Computed values

r2SCAN+rVV10 run on tetragonal Hg8AlSbSi2Te16 (space group P-4, tetragonal), (111) face finished: surface energy γ = 0.36 J/m2
DFT-r2SCAN run on monoclinic Pt5Si4 (platinum silicide) (space group P21/m, monoclinic), temperature: 300 finished: 4-phonon to total scattering rate ratio for heat-carrying modes (phonon BTE, r2SCAN, 300 K) = 10.3 %, cutoff MFP giving half of the total lattice thermal conductivity at room temperature by the BTE with the r2SCAN meta-GGA = 19.5 nm
DFT-r2SCAN run on monoclinic Li4TlBiO6 (lithium thallium bismuth oxide) (space group P2/c, monoclinic) finished: shear modulus G = 24 GPa, elastic modulus (E) = 67 GPa
r2SCANh run on RaCu16Hg7Ge8S32 (space group P-42m) finished: atomic volume = 20.2 Å³/atom
DFT-PBEsol run on monoclinic KNa3GeNb2TeO12 (space group C2/m, monoclinic) finished: calculated E_gap = 2.53 eV
DFT-r2SCAN run on Na2CuVO4 (space group Pc) finished: atomic volume = 13.3 Å³/atom
r2SCAN+D4 run on trigonal Ra2S (radium sulfide) (space group P-3m1, trigonal) finished: ΔE_f = -1.38 eV per atom
r2SCAN+rVV10 run on D019 WIr3 finished: shear modulus G = 218 GPa, elastic modulus (E) = 551 GPa